[r2SCAN+U with independent particles and r2SCAN+U's gap, where absorption reaches 1 per μm] barium manganate(V) (Ba3Mn2O8) (space group R-3m, no. 166), gap: own, wavelength: 589, thickness: 500 (remark: by direct transitions alone, 0.04 eV above the indirect gap): photon energy at which absorption reaches 1 per μm = 2.16 eV